Ca2Mg2AgAu3Zn2 (C2) / v2-sregTM / mean density of states in a window of roughly ±0.2 eV centred on E<sub>F</sub>: 0.412 states/eV per atom
ZrTaSr<sub>2</sub>O<sub>6</sub> (R-3, rhombohedral), on the lattice of Ca2TaZrO6 / PBEsol / mean density of states in a window of roughly ±0.2 eV centred on E<sub>F</sub>: 0.197 states/eV per atom
RbBrCl<sub>2</sub> (R-3m, rhombohedral), -1% biaxial strain in the (0001) plane / rSCAN / m<sub>e</sub>*: 1.09 m_0
Na<sub>6</sub>AsPS<sub>8</sub> (Pm, monoclinic), -2% uniaxial strain along [001] / vdW-DF-cx (remark: doubtful) / directionally averaged hole effective mass (harmonic mean): 2.551 m_0